* W-Mo-Co-Ru compound W₂Mo₄CoRu₃ [Amm2]: r²SCAN+rVV10 net moment 0.29 μB/atom
* Zr2Pt2AlSb [I-42d]: r2SCAN (remark: without LO-TO splitting) top optical phonon 307 cm-1
* Ag-Ti compound AgTi₄ [I4/mmm], under +3% shear between [100] and [001]: PBEsol density of states within about 0.2 eV of the Fermi level 1.258 states/eV per atom, energy relative to the unstrained cell 3.170 meV/atom, shear stress 2.067 GPa
* NbTiWSi₆ (niobium titanium tungsten silicide) [P2]: optB88-vdW density of states within about 0.2 eV of the Fermi level 0.345 states/eV per atom
* Ge₃STe₅ [P3m1]: rVV10 density 5.858 g/cm³, mean distance to the nearest neighbour 2.924 Å, lattice constant a 4.200 Å, lattice constant c 16.48 Å, mean distance from the Ge site to its first shell of neighbours 2.948 Å
* BaInAl2Ge [Imm2]: r2SCAN density 5.034 g/cm³, mean distance to the nearest neighbour 2.858 Å, lattice constant a 4.801 Å, lattice constant b 4.837 Å, lattice constant c 10.76 Å, mean distance from the Al site to its first shell of neighbours 2.755 Å
* KIrTe₂ (potassium iridium telluride) [P3̄m1]: PBEsol mean electron mass 0.27 m_e
* GaSb₃STe₅ [R3m], under an applied pressure of 4 GPa: r²SCAN+rVV10 density of states within about 0.2 eV of the Fermi level 0.136 states/eV per atom